Simulation summary

reaction Rh(hfac)(CO)2(g) + 9/4 N2H4(g) → Rh(s) + CO2(g) + 4 HCN(g) + 2 CO(g) + 1/4 N2(g) + 6 HF(g), hfac: hexafluoroacetylacetonate; ωB97M(2) with measured sublimation enthalpies (remark: the same calculation in ωB97M-V missed its lab check); heat of reaction at 298 K (ΔH) -0.27 eV
the reaction ScCp3(g) + 9/2 SiH2I2(g) → ScSi(s) + 7/2 SiI2(g) + 15/2 C2H2(g) + 9/2 H2(g) + 2 I(g); ωB97M(2) with measured sublimation enthalpies and rev-vdW-DF2's formation energy of the solid (remark: the same calculation in ωB97M-V missed its lab check); heat of reaction at 298 K (ΔH) 24.27 eV
reaction Ni(dmap)2(g) + 1/2 [Al(N(CH3)2)3]2(g) → Ni(s) + Al(N(CH3)2)2(dmap)(g) + Hdmap(g) + CH3NCH2(g), Hdmap: 1-dimethylamino-2-propanol, dmap: 1-dimethylamino-2-propoxide; ωB97M-V with measured sublimation enthalpies (remark: this method missed its lab check); heat of reaction at 298 K (ΔH) -0.13 eV
reaction 1/2 [CoCl2]2(g) + 1/2 Si2H6(g) → Co(s) + SiCl2(g) + 3/2 H2(g); ωB97M-V with measured sublimation enthalpies (remark: this method missed its lab check); heat of reaction at 298 K (ΔH) -0.52 eV
reaction 2 Ni(CH2CHCH2)Cp(g) + 7 Al(C2H5)3(g) → Ni2Al3(s) + 2 Al(CH2CHCH2)(C2H5)2(g) + 2 AlCp(g) + 17 C2H4(g) + 17/2 H2(g); CCSD(T) with measured sublimation enthalpies and rev-vdW-DF2's formation energy of the solid; heat of reaction at 298 K (ΔH) 11.14 eV
reaction MoCp2Cl2(g) + 10/9 O3(g) → Mo(s) + 4/3 CpH(g) + 10/3 CO(g) + 2 HCl(g); ωB97M-V with measured sublimation enthalpies (remark: this method missed its lab check); heat of reaction at 298 K (ΔH) -6.18 eV